Simulation summary

| Formula | System | Method | Remark | Equilibrium charge state for E<sub>F</sub> = E<sub>VBM</sub> of 4H-SiC [e] | Equilibrium charge state at E<sub>F</sub> = E<sub>C</sub> in 4H-SiC [e] |
|---|---|---|---|---|---|
| Si vacancy with added 3 H near the interface of SiO2 on 4H-SiC(11-20) | 2.3 Å into the 4H-SiC from interface 1 | r2SCAN | one site in one model; shallow levels aren't counted | 0.00 | -1 |